{"formula": "MnFe2SiN4", "sg": "I-42m", "xc": "DFT-r2SCAN", "formation energy [eV per atom]": -0.6}
{"formula": "NbO2I", "sg": "Pnma", "xc": "r2SCAN+D4", "formation energy [eV per atom]": -2.2}
{"formula": "Lu4Cu3ZnO12", "sg": "Pm", "xc": "DFT-r2SCAN", "formation energy [eV per atom]": -2.3}
{"formula": "Rb4Fe3Cl12", "sg": "R-3m", "xc": "r2SCAN+U+rVV10", "formation energy [eV per atom]": -1.7}